Calculations on Au4Cu5Sn3 (P3m1, trigonal) with LDA yield a formation energy per atom of 0.0 eV atom⁻¹.
Calculations on ordered PdCo3Ge0.5Si3.5 (Pm, monoclinic) with PBEsol yield a formation energy per atom of -0.6 eV atom⁻¹.